DFT results

boron monoselenide [R3m, #160], two-dimensional (2D) nanosheet, 1-layer-thick film by TASK → E_vac − E_CBM 2.28 eV
InSbS2Se [P21/m, #11], two-dimensional (2D) nanosheet, 1-layer-thick film by HSE06+D3 → E_vac − E_CBM 4.01 eV
AgIn2Te3I [Cm], (010) surface, 6.7 Å film by AM05 → E_vac − E_CBM 4.10 eV
In5NP2As2(010) surface [Cm, #8], 6.1 Å thick by HISS → E_vac − E_CBM 4.01 eV